Simulation summary

compound	space group	system	functional	result
Zr$_2$Ag$_3$ (100)	P4/nmm, tetragonal	3.5 Å film	PBEsol	surface energy 1.77 J/m2
Pd$_5$Se$_2$ (001)	C2/c, monoclinic	13.6 Å film	optB88-vdW	work function 5.06 eV